[GGA-PBEsol] Mg3Pb2HgS6 (P3m1), on the lattice of Mg3Cd2HgS6 (remark: without LO-TO splitting): highest phonon wavenumber at q = 0 (without LO–TO splitting) = 417 1/cm
[r²SCAN] Hf2Ge2SeS (P4mm) (remark: without LO-TO splitting): highest phonon wavenumber at q = 0 (without LO–TO splitting) = 266 1/cm
[vdW-DF3-opt2] In2ZrBr6 (P-3m1) (remark: without LO-TO splitting): highest phonon wavenumber at q = 0 (without LO–TO splitting) = 221 1/cm
[r²SCAN] Ba2CrO4 (I4/mmm) (remark: without LO-TO splitting): highest phonon wavenumber at q = 0 (without LO–TO splitting) = 481 1/cm
[PET-OMat-S (machine-learned potential)] NbBiO5 (P4/n) (remark: without LO-TO splitting): highest phonon wavenumber at q = 0 (without LO–TO splitting) = 743 1/cm
[SOGGA] Ba3MgO (Pm-3m), +1% biaxial strain in the (001) plane (remark: without LO-TO splitting): highest phonon wavenumber at q = 0 (without LO–TO splitting) = 143 1/cm
[EAM (force field)] AgPtCu4 (F-43m) (remark: without LO-TO splitting): highest phonon wavenumber at q = 0 (without LO–TO splitting) = 400 1/cm
[MACE-MPA-0 (machine-learned potential)] Ga2Al3PSb4 (R3m), +1.5% shear deformation between [0001] and [11-20] (remark: without LO-TO splitting): highest phonon wavenumber at q = 0 (without LO–TO splitting) = 386 1/cm
[GGA-PBEsol] ZrTa2NbB4 (Pmm2) (remark: without LO-TO splitting): highest phonon wavenumber at q = 0 (without LO–TO splitting) = 664 1/cm
[GGA-PBEsol] Co2AgSn4 (R-3m) (remark: without LO-TO splitting): highest phonon wavenumber at q = 0 (without LO–TO splitting) = 213 1/cm
[HSE] MgFeGa (I4mm) (remark: not the ground state; doubtful; without LO-TO splitting): highest phonon wavenumber at q = 0 (without LO–TO splitting) = 255 1/cm
[MACE-MPA-0 (machine-learned potential)] ε-Ti2N, (110) biaxial strain, ε = -2% (remark: without LO-TO splitting): highest phonon wavenumber at q = 0 (without LO–TO splitting) = 612 1/cm
[HSE] AgCuAl (Fmmm) (remark: without LO-TO splitting): highest phonon wavenumber at q = 0 (without LO–TO splitting) = 310 1/cm
[GGA-PBEsol] BaSi6N8O (Imm2) (remark: without LO-TO splitting): highest phonon wavenumber at q = 0 (without LO–TO splitting) = 1123 1/cm
[SevenNet-0 (machine-learned potential)] Mo2IrZn (P4/mmm), constrained to the Fe2IrZn lattice (remark: without LO-TO splitting): highest phonon wavenumber at q = 0 (without LO–TO splitting) = 250 1/cm
[r2SCAN+rVV10] Hf2ZrSe4Te2 (P3m1) (remark: without LO-TO splitting): highest phonon wavenumber at q = 0 (without LO–TO splitting) = 251 1/cm